First-principles data

DFT-PBE run on ordered Sn0.5Si0.25Ge0.25O2 [Pm] finished: mean interatomic distance between silicon and its 6 nearest neighbouring atoms = 1.862 angstrom, mean interatomic distance between germanium and its 6 nearest neighbouring atoms = 1.942 angstrom